Simulation summary

1. VCsSSe2(010) slab (P-1, No. 2), slab thickness = 13.1 Å: PBEsol magnetic moment 0.0 μ_B/atom